Simulation summary

According to DFT (PBEsol), the (11-20) surface of PbCdSe2 (space group R-3m) (6.2 Å film) has a γ_surf of 0.53 J m⁻².
At the SevenNet-0 (machine-learned potential) level, the (110) surface of Na2ClF (space group P4/mmm) (13.3 Å film) shows a γ_surf of 0.06 J m⁻².
According to SevenNet-l3i5 (machine-learned potential), the (11-20) surface of CoPtNi (space group P3m1) (5.3 Å film) has a γ_surf of 1.90 J m⁻².
At the MACE-MPA-0 (machine-learned potential) level, the (010) surface plane of ordered Sc0.5In0.5N (space group C2/m) (film thickness 6.5 Å) shows a γ_surf of 1.80 J m⁻².
According to PET-MAD-S 1.6 (machine-learned potential), the (100) surface plane of ordered PtGe0.5Si0.5 (space group Pmma) (film thickness 4.9 Å) has a γ_surf of 0.65 J m⁻².
According to DFT-LDA, the (100) surface plane of intermetallic MgSc2Ga2 (space group P4/mbm) (film thickness 10.8 Å) (remark: doubtful: it includes the strain energy of another functional's geometry) has a γ_surf of 1.63 J m⁻².
According to r2SCAN+D3(BJ), the (11-20) surface of LiCuS (space group P63/mmc) (7.8 Å film) has a γ_surf of 0.77 J m⁻².
At the PET-OMat-S (machine-learned potential) level, the (001) surface of Cu2Sb (space group P4/nmm) (18.4 Å film) shows a γ_surf of 0.56 J m⁻².
According to SevenNet-l3i5 (machine-learned potential), the (110) surface plane of intermetallic Ru2CoNi (space group Pmmm) (film thickness 4.2 Å) has a γ_surf of 1.98 J m⁻².
At the DFT (PBE) level, the (100) surface of SiO2 (space group I41/amd) (5.3 Å film) shows a γ_surf of 1.14 J m⁻². As measured, SiO2 (amorphous) has a mean surface energy of 0.26 J/m² (siloxane (Si-O-Si) surface).
According to DFT (r2SCAN), the (110) surface plane of intermetallic LuAu2In (space group Fm-3m) (film thickness 7.4 Å) (remark: doubtful: it includes the strain energy of another functional's geometry) has a γ_surf of 1.03 J m⁻².
According to DFT (PBEsol), the (010) surface plane of Hf2Ti2NbN5 (hafnium titanium niobium nitride) (space group Imm2) (film thickness 6.6 Å) has a γ_surf of 1.57 J m⁻².